DFT results

[HSE06-D3(BJ)//r2SCAN+rVV10] amorphous SiO2 with 4.1 OH per nm², reaction O-[C3H9Si]* + Mo(NMe2)4 → O-Mo(NMe2)3* + [C3H9Si]NMe2 (Mo(NMe2)4 = tetrakis(dimethylamido)molybdenum) at a full inhibitor layer of (dimethylamino)trimethylsilane (bound by SiMe3(NMe2) + H* → SiC3H9* + C2H7N; 2.8 per nm²), less one molecule per cell,, 1.45 nm² cell (remark: not checked against measurements; from a constrained structure, not a true saddle; one patch of a glass that a learned potential made; the slab has a lower form): ΔETS (vs. separated reactants) = 1.83 eV, surface reaction barrier starting from the adsorbed state = 2.60 eV
[transition-state theory on optB88-vdW//r2SCAN+rVV10] amorphous HfO2 with 6.7 OH per nm², reaction C4H4N* + H* → pyrrole at a full inhibitor layer of pyrrole (bound by pyrrole + OH* → C4H4N* + H2O; 3.3 per nm²), 1.19 nm² cell (remark: r2SCAN+rVV10 missed its lab check on layers' densities and losses; one patch of a glass that a learned potential made; the loss may only thin the layer): log10(net TOF / s⁻¹) at 150 °C, without competing reactions = 5.8, log10(net TOF / s⁻¹) at 250 °C, without competing reactions = 7.8, log10(net TOF / s⁻¹) at 350 °C, without competing reactions = 9.1, log10(net TOF / s⁻¹) at 450 °C, without competing reactions = 9.8
[DFT (PBEsol)] otherwise H-covered Si(001)-2×1, band of the Si-Si stretch of SiH2 bonded to Cl and Si (mixed with the motion of the slab's own bonds; one mode per cell) at the reacting site after the step SiH2Cl2(g) → SiH2Cl* + Cl* (at the two atoms of one dimer (bare Si and bare Si)), 2.4 nm² cell (remark: not checked against measurements; the product may have lower forms): out-of-plane IR intensity per cell = 1.3 km/mol
[HSE06-D3//r2SCAN+rVV10] ZnEt2 adsorbed on bare α-Al2O3(0001), non-dissociative adsorption, θ = 0.73 nm⁻² (remark: not checked against measurements; at best metastable, as a reacted form is lower in r2SCAN+rVV10): adsorption energy, defined as E(adsorbate/surface) − E(surface) − E(free adsorbate) = -2.33 eV
[RPBE//rev-vdW-DF2] decomposition of surface-bound CO2 to surface-bound CO and oxygen adatom on Ru(0001): transition-state energy relative to the gas-phase reactant = 0.55 eV
[HSE06 hybrid DFT] alpha-GeTe (R3m), interstitial Al (remark: a charge may not be stable; a lower state may be missing; spin-orbit coupling matters here, and is left out; this method missed its lab check): trap level Et − Ev (3+/1+) = 0.14 eV, trap depth Ec − Et (3+/1+) = 0.59 eV
[HISS] Cl_O defect in amorphous Ga2O3, in place of an O atom that had three Ga nearest neighbors at 1.90, 1.90 and 1.98 Å (remark: a learned potential made the glass; not checked against measurements; one site in one model): ΔE_rxn of O vacancy filling (½Cl2 reference, charge 0 → +1, EF = EC, negative when favored) = -0.53 eV, ΔE_rxn of O vacancy filling (½Cl2 reference, charge +2 → +1, EF = EC, negative when favored) = -2.61 eV
[HSE06 on r2SCAN geometries] a-InGaZnO4 (cooling rate 3 K/ps), O atom (bonded to 1 In, 1 Ga and 2 Zn; 2.65 Å from the defect) at an O vacancy holding one H (charge -1; as H on metal; the missing O was bonded to 2 Ga and 1 Zn; nearest metals Zn at 1.4 Å, Ga at 1.4 Å, Ga at 2.0 Å, Zn at 3.4 Å and Zn at 3.7 Å) (remark: such values missed their lab check; a learned potential made the glass; it may ionize in a larger cell; metals trap two of the electrons, and in HSE06 such forms are almost never as stable as charge +1): NQCC C_Q for ¹⁷O = -3.56 MHz
[r2SCAN+rVV10] monoclinic HfO2, space group P21/c, with Ce substituted on 6.25% of the cation sublattice, 0% biaxial strain relative to the polar phase's (001) plane, lowest-energy orientation for this phase, one Hf30Ce2O64 SQS cell: effective coordination number of Ce = 6.7, mean bond distance of Ce to its bonded neighbours = 2.245 Å, effective coordination number of Hf = 6.7, mean bond distance of Hf to its bonded neighbours = 2.128 Å, effective coordination number of O = 3.4, mean bond distance of O to its bonded neighbours = 2.134 Å
[r2SCAN+rVV10] one HF molecule on free-standing monolayer 1H-MoS2 with one S vacancy in the upper face, in its physisorption well on the upper side: theoretical occupied–unoccupied gap at the Brillouin-zone centre (80-atom periodic sheet) = 1.23 eV
[HSE06 hybrid DFT] tetraboron carbide (Cm, #8), W interstitial (W_i), Δμi = 0 for all elements, relative to the elemental phases (remark: a lower state may be missing; a hybrid suits this metal reservoir poorly; not checked against measurements): defect formation energy at mid-gap = 7.87 eV, stable charge state q at midgap EF = 0.00 e, E_form at the VBM (q = +2) = 4.77 eV, E_form at the VBM (q = +1) = 6.30 eV, E_form at the VBM (q = 0) = 7.87 eV, E_form at the VBM (q = -1) = 10.51 eV
[PBEsol on HSE06 geometries] fully strained GaP on Si(001), model's 16 Si atoms bonded to three Si and one Ga in the Si in a stack (remark: atoms' shifts narrowly missed their lab check; one small model of the interface; the frozen core made Si's shifts 12% too large in test molecules): mean Si 2p chemical shift (initial state) from the average binding energy in the bulk-like Si region = -0.18 eV, minimum initial-state Si 2p core-level shift relative to the mean line inside the Si = -0.21 eV, Si 2p ΔBE_max (initial state, vs. Si-interior mean) = -0.16 eV
[r2SCAN+rVV10] tetragonal (P42/nmc) phase of ZrO2 doped with Sc on 6.25% of cation sites, with 1.56% of the O sites vacant for charge compensation, +2% biaxial strain relative to the polar phase's (111) plane, lowest-energy orientation for this phase, one Zr30Sc2O63 SQS cell (remark: the tetragonal cell is distorted, and is tetragonal only on average): ρ = 5.826 g/cm3, effective IR-active phonon frequency = 251 cm^-1
[transition-state theory on CCSD(T)//PBE0-D3(BJ)] gas-phase reaction Sn(tBu)(NMe2)3 + NH3 → Sn(NH2)(NMe2)3 + isobutane (remark: not checked against measurements; the barrier from the reactants' complex may be much higher): log10 of the rate per molecule in s⁻¹ at a co-reactant partial pressure of 100 Pa and 200 °C = -19.6, log10 of the rate per molecule in s⁻¹ at a co-reactant partial pressure of 100 Pa and 300 °C = -15.8, log10 of the rate per molecule in s⁻¹ at a co-reactant partial pressure of 100 Pa and 400 °C = -13.0
[r2SCAN on HSE06 geometries] 4H-carborundum, F–N complex (F_C–N_i), 4H polytype, charge +1, spin 1/2, on the hexagonal site of C, about Cs symmetry, nucleus: Si with 4 C at 1.88 to 1.90 Å, 3.02 Å from the atom with the most spin, mean of 2 alike (remark: a lower, rearranged state exists): net unpaired spin inside the atomic Voronoi polyhedron = 0.000 electrons
[optB88-vdW//rev-vdW-DF2] CH3NCH2(ads) on NiSi2(111) with Si termination (remark: the same calculation in rev-vdW-DF2 missed its lab check): energy of adsorption (negative = exothermic) = -1.41 eV, formation energy w.r.t. CH4(g) + NH3(g) + H2(g) = 1.64 eV